ZrB2(10-11)/CaSO4(001) interface by r2SCAN+rVV10 (remark: this method failed a lab check: work of separation) => separation work 0.700 J/m^2
HgI2(001)/Bi12GeO20(100) interface by r2SCAN+rVV10 => separation work 0.258 J/m^2, smallest cross-interface atomic separation 3.35 Å, interfacial dipole -0.246 eV
I-42d ZnSnSb2(110) on F-43m InSb(110) by r2SCAN+rVV10 with HSE06 band edges => valence band discontinuity ΔE_v (positive if higher in ZnSnSb2) 0.0635 eV, conduction band discontinuity ΔE_c (positive if higher in ZnSnSb2) 0.337 eV
P63/mmc NbSe2(0001) on P43212 ZnP2(001) by r2SCAN+rVV10 => smallest cross-interface atomic separation 2.46 Å, interfacial dipole 1.25 eV
Cu2CdSiTe4(103)/AlSb(110) interface, coincidence cell 2 by r2SCAN+rVV10 => separation work 0.568 J/m^2, smallest cross-interface atomic separation 2.52 Å, interfacial dipole 0.202 eV
PrB6(111)/TaAs(101) interface by r2SCAN+rVV10 => separation work 1.60 J/m^2, smallest cross-interface atomic separation 2.03 Å, contact potential difference -0.762 eV
MoSi2N4 on WSe2 by HSE06 with r2SCAN's spin-orbit shift => calculated band gap E_g of WSe2 1.72 eV, calculated band gap E_g of MoSi2N4 2.40 eV
junction between Ge and SiGe (75% Ge), pseudomorphic on Si0.25Ge0.75(001) by HSE06 with spin–orbit coupling => conduction band discontinuity ΔE_c (positive if higher in Si0.25Ge0.75) -0.0333 eV, valence band discontinuity ΔE_v (positive if higher in Ge) 0.254 eV, calculated band gap E_g of Ge 0.704 eV, calculated band gap E_g of Si0.25Ge0.75 0.925 eV